Tl2LiAgI2Cl2 in Pmm2; DFT (PBEsol); highest Γ-point phonon frequency of the simulation cell 288.5 cm^-1
SnZn2HgS4 in P-42m; PET-OMat-S (machine-learned potential); highest Γ-point phonon frequency of the simulation cell 279.0 cm^-1
Cd4TeSe3 in P-43m; SevenNet-0 (machine-learned potential); highest Γ-point phonon frequency of the simulation cell 160.3 cm^-1; mixing enthalpy with respect to F-43m CdSe and F-43m CdTe 7.321 meV atom⁻¹
CsPdC2N2Br in I4/mmm, #139; SevenNet-0 (machine-learned potential); highest Γ-point phonon frequency of the simulation cell 2245 cm^-1